DFT results

When the band of the Si-O stretch of OH bonded to Si (the higher in wavenumber of 2 such; one mode per cell) on (0001)-oriented β-Si3N4 with 6.0 OH and 6.0 NH surface species per nm² (1.5 nm² cell) is calculated with r2SCAN+rVV10 (remark: such values missed their lab check in r2SCAN+rVV10), the harmonic wavenumber is 948 cm-1 and the harmonic wavenumber with D in place of H is 934 cm-1. We ran r2SCAN+rVV10 on the band of the C-C stretch of CH3 bonded to C (the lower in wavenumber of 2 such; 3 modes per cell) at the reacting site after the step O-H* + Hf(OiPr)4 → O-Hf(OiPr)3* + iPrOH on α-cristobalite SiO2(101) with 4.9 single silanols per nm² (1.6 nm² cell) (remark: such values missed their lab check in r2SCAN+rVV10; the product may have lower forms) and found that its harmonic wavenumber (intensity-weighted mean) is 843 cm-1 and its harmonic wavenumber with D in place of H is 729 cm-1. We ran HSE06 at r2SCAN's lattice on the sulfur–scandium complex (S(N)–Sc(Ga)) in GaN (gallium nitride) (charge +1, C3v symmetry, local vibrational mode: the 2nd highest of 2, mainly a stretch of Sc-S, in a phonon gap) (remark: its lab check passed, but had no case like this) and found that its harmonic wavenumber is 389 cm-1. We ran r2SCAN+rVV10 on a gain peak (mostly the less bonded S-H stretch of hydrogen-bonded SH2 bonded to Zn; the lower in wavenumber of 2 such) in the infrared difference spectrum (after less before, reacting groups only, field normal to the surface, 20 cm-1 line width) of the step S-H* + SiMe3(NMe2) → S-SiMe3* + HNMe2 on zinc-blende ZnS(110) with 1 ML of H2S (one per surface Zn), one-third dissociated into SH and H (1.2 nm² cell) (remark: the product may have lower forms) and found that its harmonic wavenumber is 2376 cm-1.